First-principles data

1. Ga2AlBAs4 (Pm), at 3 GPa: DFT-PBE lattice parameter along the a axis 5.505 Å, lattice parameter b 3.826 Å, unit cell dimension c 7.718 Å, density 4.872 g/cm³, mean nearest-neighbour (NN) spacing 2.273 Å, minimum first-shell distance around B 2.092 Å
2. orthorhombic titanium tungsten silicide (Ti3WSi4) (Pmmm): MACE-MPA-0 (machine-learned potential) incompressibility 172 GPa
3. monoclinic K2Sb4S7 (C2/c): DFT-PBEsol (remark: doubtful) reciprocal of the direction-averaged inverse hole effective mass 1.605 m_e
4. cubic scandium nitride (ScN) (Fm-3m), +2% uniaxial deformation along [111], cell otherwise fixed: DFT (LDA) N(E) within ~0.2 eV of EF 0.033 states/eV per atom, E_strained − E_unstrained 5.818 meV/atom, uniaxial tensile stress (negative in compression) 9.000 GPa